vdW-DF-C09 predicts that Ge8SiC in Imm2 (-2.4% biaxial strain in the (001) plane) has a calculated energy band gap of 0.00 eV.
DFT-PBEsol gives Ag2GeTe3 in #44 a formation energy from the elements of -0.02 eV/atom.